{"formula": "GeSi7", "sg": "Pm, No. 6", "case": "[010], [100] shear strain component = +3%", "xc": "PET-OMat-S (machine-learned potential)", "energy relative to the unstrained cell [meV/atom]": 2.926, "shear stress [GPa]": 1.498}
{"formula": "Al2NCl", "case": "sheet, +3% biaxial strain in its plane", "xc": "PET-OMAD-S (machine-learned potential)", "energy relative to the unstrained cell [meV/atom]": 11.25, "mean in-plane stress, positive in tension [N/m]": 1.544}